First-principles data

| formula | space group | method | colour parameter L* | CIELAB red-green coordinate a* | CIE b* | C* value in CIELAB color space |
|---|---|---|---|---|---|---|
| BiMg₃Y₄ | No. 166 | r²SCAN | 78 | 3 | 2 | 4 |
| Ga₇Pd₃ | No. 229 | r²SCAN | 84 | 2 | 0.00 | 2 |
| Ge₃Ni₄SbY₂ | No. 115 | r²SCAN | 72 | 0.00 | 3 | 3 |
| CaCuGe | No. 62 | r²SCAN | 75 | -3 | -4 | 6 |
| B₃TaW | No. 63 | r²SCAN | 86 | -2 | 8 | 8 |
| YCu5 | F-43m | r²SCAN | 82 | -3 | 5 | 6 |
| Ba₂Ga₄PdZn₃ | No. 115 | r²SCAN | 81 | 1 | 5 | 5 |
| MoNi₆W | No. 25 | r²SCAN | 84 | 1 | -2 | 2 |